DFT results

## fluorine incorporated in place of oxygen in an amorphous In-Zn-O network (In-to-Zn ratio of 5 to 1)
DD-PBE0 results
remark: a learned potential made the glass; not checked against measurements; the sites that gave a value needn't be typical; some of the neutral vacancies are shallow in r2SCAN, and may ionise in a larger cell
standard deviation over sites of the Fermi level, counted upwards from the conduction band minimum, at which the ion takes two electrons and parts into a neutral O vacancy and a distant ion (charge +1): 0.43 eV

## F on O's site in amorphous In-Ga-Zn oxide (In:Ga:Zn = 2:1:3)
r2SCAN meta-GGA results
remark: a learned potential made the glass; not checked against measurements; some of the neutral vacancies are shallow in r2SCAN, and may ionise in a larger cell
standard deviation over sites of the Fermi level, counted upwards from the conduction band minimum, at which the ion takes two electrons and parts into a neutral O vacancy and a distant ion (charge +1): 0.30 eV